According to MS0, a BaSnS3(001) slab [Pnma] (21.8 Å thick film) (remark: doubtful: it includes the strain energy of another functional's geometry) has a surface energy σ of 0.58 J/m2.
At the HISS level, a neutral vacant Cu site (VCu) in MgCu2SnTe4 [P-42m] (32 atoms per supercell) shows a D(E) averaged from about 0.4 eV below to about 0.4 eV above E_F of 0.311 states/eV per atom.
At the HSE12s level, a CdAlSbSe(11-20) slab [R3m] (10.8 Å thick film) shows a theoretical band-gap energy of 1.89 eV.
According to PET-OMat-S (machine-learned potential), HfZr2Ru3Co3Al3 [Imm2] has a bulk modulus B_0 of 180 GPa.
According to HSE06, a LaAuO(11-20) slab [R-3m] (4.1 Å thick film) has a surface energy σ of 0.63 J/m2.
According to PBEsol, Ga substituting for Ta in M-YTaO4 [C2/c] (1 in 4) has a net spin magnetisation per cell of 2 μ_B and a largest atomic spin magnetic moment of 0.460 μ_B.
According to r2SCAN, a Bi-on-Sb substitution (BiSb) in Mg2RhNiSb2 [C2/c] (sublattice concentration 1/8) has an a-axis lattice constant of 8.572 Å, a b-axis length of 12.44 Å, a lattice constant c of 6.019 Å, an average nearest-neighbor distance at the 10-coordinate dopant site of 2.960 Å and a per-atom volume change ΔV/V_0 of 0.837 %.
According to r2SCAN, a neutral vacant S site (VS) in a sheet of ordered NiSe1.5S0.5 (36 atoms per supercell) has a thickness between the outermost atoms of 2.793 Å, a mean outward relaxation of the nearest neighbours around the defect of 0.093 Å and a maximum host-atom displacement of 0.157 Å.
At the r2SCAN+SOC level, fluorite-type PtSn2 shows a D(E) averaged from about 0.4 eV below to about 0.4 eV above E_F of 0.328 states/eV per atom.
According to r2SCAN, an O-on-N substitution (ON) (site 2 of 4) in ordered Sc0.625Al0.375N [P2/m] (sublattice concentration 1/16) has an a-axis lattice constant of 6.109 Å, a b-axis length of 3.058 Å, a lattice constant c of 8.760 Å, an average nearest-neighbor distance at the 6-coordinate dopant site of 2.232 Å and a per-atom volume change ΔV/V_0 of -0.239 %.
According to PBEsol+D3(BJ), Se substituting for P in a sheet of CaPS3 (1 in 6) (remark: doubtful: the cell's symmetry or starting geometry may have kept it from a lower structure) has a largest atomic spin magnetic moment of 0.144 μ_B.
At the r2SCAN level, a neutral H self-interstitial (H_i) in H3CuZnO3Cl [P2_1/m] (36-atom supercell, elemental reference states) shows a ΔE_f of 0.48 eV.